GeSnO4 [C2]; r2SCAN meta-GGA; minimum first-shell coordination distance d_min of O 1.737 Å; longest O–X distance (X = first-shell neighbor) 1.957 Å
monoclinic Y2O3 [C2/m]; r2SCAN meta-GGA; minimum first-shell coordination distance d_min of O 2.186 Å; longest O–X distance (X = first-shell neighbor) 2.710 Å
monoclinic La₂YCu₃O₆ [C2/m, monoclinic]; GGA-PBEsol; minimum first-shell coordination distance d_min of O 1.795 Å; longest O–X distance (X = first-shell neighbor) 1.803 Å
monoclinic ruthenium(IV) oxide [C2/m, monoclinic]; r2SCAN meta-GGA; minimum first-shell coordination distance d_min of O 1.911 Å; longest O–X distance (X = first-shell neighbor) 1.998 Å
monoclinic CuNbO₃ [P2₁/c, monoclinic]; r2SCAN meta-GGA; minimum first-shell coordination distance d_min of O 1.887 Å; longest O–X distance (X = first-shell neighbor) 2.184 Å
Ca2MnBiO6 [C2/m]; r2SCAN meta-GGA; minimum first-shell coordination distance d_min of O 1.912 Å; longest O–X distance (X = first-shell neighbor) 1.943 Å
Cd2Zr3O8 [C2/m]; HSE06 hybrid DFT; minimum first-shell coordination distance d_min of O 2.048 Å; longest O–X distance (X = first-shell neighbor) 2.384 Å
monoclinic tritin tetroxide [P2₁/c, monoclinic]; r2SCAN+rVV10; minimum first-shell coordination distance d_min of O 2.066 Å; longest O–X distance (X = first-shell neighbor) 2.115 Å
orthorhombic Ti₃VO₈ [C222, orthorhombic], under biaxial strain of -2.25% in the (100) plane; r2SCAN meta-GGA (remark: doubtful: the cells may be in different spin or electronic states, so their differences needn't come from the stated change); minimum first-shell coordination distance d_min of O 1.908 Å
monoclinic Ga₄TiO₈ [C2/m, monoclinic]; r2SCAN meta-GGA; minimum first-shell coordination distance d_min of O 1.830 Å; longest O–X distance (X = first-shell neighbor) 2.066 Å
monoclinic C₆H₈N₂O₂ [P2₁/c, monoclinic]; HSE06+D3; minimum first-shell coordination distance d_min of O 1.286 Å; longest O–X distance (X = first-shell neighbor) 1.286 Å
monoclinic Y₄Hf₃Zr₃O₁₈ [Cm, monoclinic]; r2SCAN meta-GGA; minimum first-shell coordination distance d_min of O 1.996 Å; longest O–X distance (X = first-shell neighbor) 2.376 Å